We ran B3LYP-D4/C-PCM on the second transition state in the aqueous cleavage of the Zr-O bond of Zr(OH)3-OZr(OH)3 (a cluster model of ZrO2) by HO2⁻ (keeping its O-O bond) (3 further explicit waters, etchant at 1 mol/L, a path on which the metal first binds the new group; at this point: H transfer) and found that its Zr-O distance (bond to the leaving group) is 2.045 Å and its magnitude of the imaginary frequency is 591 cm-1.
We ran B3LYP-D4/C-PCM on the third transition state in the aqueous cleavage of the Zr-O bond of Zr(OH)3-OZr(OH)3 (a cluster model of ZrO2) by two HF (3 further explicit waters, etchant at 1 mol/L, its parts already together, a path on which the metal first binds the new group; at this point: 2 H transfers) and found that its Zr-O distance (bond to the leaving group) is 2.304 Å and its magnitude of the imaginary frequency is 666 cm-1.
We ran B3LYP-D4/C-PCM on the second transition state in the aqueous cleavage of the Zr-O bond of Zr(OH)3-OSi(OH)3 (a cluster model of a silicate of Zr) by HCl (3 further explicit waters, etchant at 1 mol/L, its parts already together, a path on which the metal first binds the new group; at this point: H transfer) and found that its Zr-O distance (bond to the leaving group) is 2.236 Å and its magnitude of the imaginary frequency is 594 cm-1.
We ran ωB97X-D3(BJ) on the gas-phase reaction Zr(N(CH3)2)4 + HOSiH2OSiH2OH → Zr(OSiH2OSiH2OH)(N(CH3)2)3 + HN(CH3)2 (second reactant: a molecular model of a pair of neighbouring silanols; surface modeled: silica) (remark: a species has a lower, rearranged form) and found that its Zr-O distance (new bond in the first product) is 1.99 Å, its Zr-O Mayer bond order (new bond in the first product) is 0.79 and its Hirshfeld charge on the Zr in the first product is 0.72 e.